Calculated properties

When PbSeS [P4/mbm] is calculated with LAK (remark: doubtful: it includes the strain energy of another functional's geometry), the ΔH_f is -0.5 eV/atom.

When Cd3Be2Se4Te [R3m] is calculated with DFT (r2SCAN), the volumetric mass density is 5.261 g/cc, the mean nearest-neighbour (NN) spacing is 2.472 Å, the lattice constant a is 4.099 Å, the cell parameter along the c axis is 51.98 Å and the average Be-site bond length (4 nearest neighbors) is 2.416 Å.

When Ru₃Ni₂Cu [P4mm] is calculated with vdW-DF-C09 (remark: doubtful: it includes the strain energy of another functional's geometry), the ΔH_f is 0.2 eV/atom.

When CoNiAlSi2 [P2/c] is calculated with DFT (r2SCAN), the near-Fermi-level density of states (DOS, window half-width ≈ 0.4 eV) is 0.207 states/eV per atom.